Calculated properties

crystal	symmetry	case	method	remark	result
ErCoC	P42/mmc	+1.6% uniaxial strain along [100]	r2SCAN meta-GGA	doubtful: the cells may be in different spin or electronic states, so their differences needn't come from the stated change	average DOS within approximately ±0.2 eV of the Fermi level 0.582 states/eV per atom; spin polarization near E$_F$ -41.74 %; maximum site-projected spin moment 2.919 μ_B; strain energy E$_s$ 15.63 meV per atom; uniaxial stress σ (positive in tension) 4.740 GPa
Au$_5$Ta$_3$	P4/mmm	-	DFT-LDA	-	average DOS within approximately ±0.2 eV of the Fermi level 0.769 states/eV per atom
ordered In$_{0.75}$Ga$_{0.25}$P	R$\bar{3}$m	at p = 6 GPa	TPSS	doubtful: the k-mesh, or the interpolation on it, may be too coarse	average DOS within approximately ±0.2 eV of the Fermi level 0.448 states/eV per atom
SnPtLaSi	Cmcm	using the LaPtGeSi cell parameters	r2SCAN meta-GGA	-	average DOS within approximately ±0.2 eV of the Fermi level 0.332 states/eV per atom
ZnMgSc$_6$N$_2$	R32	-	HSE06 hybrid DFT	doubtful: the average over energy may be far from the value at the Fermi level itself, and can even change the other way	average DOS within approximately ±0.2 eV of the Fermi level 0.212 states/eV per atom
CoFe$_2$Ge	F$\bar{4}$3m	(110)-plane biaxial strain: +1%	DFT (PBEsol)	-	average DOS within approximately ±0.2 eV of the Fermi level 0.495 states/eV per atom; avg. Fermi velocity v$_F$ 3.695 10⁵ m/s; spin polarization near E$_F$ 25.36 %; maximum site-projected spin moment 2.632 μ_B; magnetocrystalline anisotropy energy (positive for an easy axis) -0.006 meV per atom; magneto-crystalline anisotropy energy (MAE) per volume (positive values favour an easy axis) -0.088 MJ/m³
SnNb$_3$Ge$_5$	C2	-	SOGGA11	-	average DOS within approximately ±0.2 eV of the Fermi level 0.424 states/eV per atom
S	I4/mmm	-	BEEF-vdW	-	average DOS within approximately ±0.2 eV of the Fermi level 0.367 states/eV per atom; avg. Fermi velocity v$_F$ 7.984 10⁵ m/s
Al$_3$Pd$_4$La	C2/m	-	WC	-	average DOS within approximately ±0.2 eV of the Fermi level 0.507 states/eV per atom
YCu	Cmcm	-	r2SCAN+SOC	-	average DOS within approximately ±0.2 eV of the Fermi level 0.776 states/eV per atom; avg. Fermi velocity v$_F$ 3.406 10⁵ m/s
SnTi$_2$Se$_6$	C2/m	-	rev-vdW-DF2	-	average DOS within approximately ±0.2 eV of the Fermi level 0.341 states/eV per atom
Ga4AlN2As3	R3m	-	DFT-LDA	-	average DOS within approximately ±0.2 eV of the Fermi level 0.066 states/eV per atom
Al$_4$CuCo$_2$Mo	R$\bar{3}$m	-	r2SCAN-L	-	average DOS within approximately ±0.2 eV of the Fermi level 0.740 states/eV per atom
Nb$_4$P$_5$	I4/m	(001)-plane biaxial strain: -1%	GAM	-	average DOS within approximately ±0.2 eV of the Fermi level 0.510 states/eV per atom
MoCl$_3$	Pm$\bar{3}$m	-	WC	doubtful: a missing or small moment may come from starting with too little spin, or none	average DOS within approximately ±0.2 eV of the Fermi level 1.177 states/eV per atom; avg. Fermi velocity v$_F$ 3.920 10⁵ m/s
InSe	Pm$\bar{3}$m	using the InTe cell parameters	SCAN	-	average DOS within approximately ±0.2 eV of the Fermi level 0.640 states/eV per atom; avg. Fermi velocity v$_F$ 5.521 10⁵ m/s
PdAu3Ga6	P3m1	at 16 GPa	DFT (PBEsol)	-	average DOS within approximately ±0.2 eV of the Fermi level 0.268 states/eV per atom
Ti3ZrBi2P2	P3m1	on the lattice of Hf3ZrBi2P2	r2SCAN meta-GGA	-	average DOS within approximately ±0.2 eV of the Fermi level 0.408 states/eV per atom; Voigt–Reuss–Hill shear modulus 51.29 GPa; E$_{VRH}$ 124.5 GPa; single-crystal elastic constant C11 131.0 GPa; single-crystal elastic constant C12 42.65 GPa; single-crystal elastic constant C13 43.78 GPa
ZrNb4	C2/m	-	HSE06 hybrid DFT	-	average DOS within approximately ±0.2 eV of the Fermi level 1.203 states/eV per atom
AlGaCo	P4$_2$/mmc	-	DFT-LDA	-	average DOS within approximately ±0.2 eV of the Fermi level 0.506 states/eV per atom
IrHf$_2$Si$_2$	C2/m	at p = 6 GPa	DFT (PBEsol)	-	average DOS within approximately ±0.2 eV of the Fermi level 0.459 states/eV per atom
Ni$_6$CrSb	P4/mmm	-	r2SCAN-L	-	average DOS within approximately ±0.2 eV of the Fermi level 0.915 states/eV per atom; spin polarization near E$_F$ 37.81 %; maximum site-projected spin moment 2.247 μ_B
Ni$_7$Mo	P$\bar{6}$m2	(0001)-plane biaxial strain: +0.5%	r2SCAN meta-GGA	-	average DOS within approximately ±0.2 eV of the Fermi level 1.099 states/eV per atom; strain energy E$_s$ 0.778 meV per atom; average in-plane stress (tensile positive) 2.201 GPa
Sn	Pm$\bar{3}$n	-	OFR2	doubtful: the k-mesh, or the interpolation on it, may be too coarse	average DOS within approximately ±0.2 eV of the Fermi level 0.588 states/eV per atom
Al$_5$AgTi$_4$	P4/mmm	-	r2SCAN meta-GGA	-	average DOS within approximately ±0.2 eV of the Fermi level 0.650 states/eV per atom
PdPtFe$_4$	F$\bar{4}$3m	+1% uniaxial strain parallel to [001]	DFT (PBEsol)	-	average DOS within approximately ±0.2 eV of the Fermi level 0.736 states/eV per atom; spin polarization near E$_F$ -5.82 %; maximum site-projected spin moment 2.270 μ_B; magnetocrystalline anisotropy energy (positive for an easy axis) 0.050 meV per atom; magneto-crystalline anisotropy energy (MAE) per volume (positive values favour an easy axis) 0.656 MJ/m³; orbital magnetic moment μ$_L$ of the most magnetic species 0.036 μ_B
MoOBr$_2$	C2/m	at p = 6 GPa	rev-vdW-DF2	-	average DOS within approximately ±0.2 eV of the Fermi level 0.361 states/eV per atom
Ag$_3$Ni$_2$Y$_3$	P$\bar{6}$2m	(0001)-plane biaxial strain: +2%	DFT-LDA	doubtful: the average over energy may be far from the value at the Fermi level itself, and can even change the other way	average DOS within approximately ±0.2 eV of the Fermi level 0.742 states/eV per atom
LaYAg3Zn	Cm	-1% biaxial strain in the (100) plane	DFT (PBEsol)	-	average DOS within approximately ±0.2 eV of the Fermi level 0.648 states/eV per atom; strain energy E$_s$ 1.244 meV per atom; average in-plane stress (tensile positive) -0.874 GPa
Cr$_7$Ta	I4/mmm	at p = 6 GPa	DFT-LDA	-	average DOS within approximately ±0.2 eV of the Fermi level 0.629 states/eV per atom
Al$_5$AgCu$_4$	P4/mmm	using the Cu$_4$NiAl$_5$ cell parameters	SOGGA11	-	average DOS within approximately ±0.2 eV of the Fermi level 0.345 states/eV per atom
NbTi$_2$N$_3$	Immm	(010)-plane biaxial strain: -1%	LAK	-	average DOS within approximately ±0.2 eV of the Fermi level 0.411 states/eV per atom